Calculated properties

We ran transition-state theory on HSE06-D3(BJ)//r2SCAN+rVV10 on the reaction [C8H17O3P]H* + MoO2Cl2 → [C8H17O3P]MoO2Cl* + HCl at a full inhibitor layer of octylphosphonic acid (bound by OctPO3H2 + OH* → PC8H18O3* + H2O; 4.1 per nm²) on a-SiO2 slab with 4.1 surface OH per nm² (1.45 nm² slab cell, gas phase at 10 Pa) (remark: not checked against measurements; an unconfirmed saddle; one patch of a glass that a learned potential made; the slab has a lower form; with estimated vibrations) and found that its Arrhenius activation energy at 400 °C, relative to the adsorbed state is 0.81 eV, its decadic logarithm of the rate coefficient in s⁻¹ for reaction out of the adsorbed state at 400 °C is 5.5 and its log10 of the reaction probability per surface collision at 400 °C is -7.8.
When the reaction Hf(NMe2)4 → C8H23HfN4* + H* (by C-H scission; Hf(NMe2)4 = tetrakis(dimethylamido)hafnium) at a full inhibitor layer of butanal (bound by butanal → C4H7O* + ½ H2; 6.1 per nm²), less one molecule per cell, on pristine Co(0001) (1.47 nm² slab cell, gas phase at 10 Pa) is calculated with transition-state theory on rev-vdW-DF2//r2SCAN+rVV10 (remark: not checked against measurements; an unconfirmed saddle; the inhibitors move aside, over an unknown barrier; the reference layer relaxed to a lower form; with estimated vibrations), the Arrhenius activation energy at 250 °C, relative to the adsorbed state is 1.85 eV, the decadic logarithm of the rate coefficient in s⁻¹ for reaction out of the adsorbed state at 250 °C is -7.9 and the log10 of the reaction probability per surface collision at 250 °C is -22.7.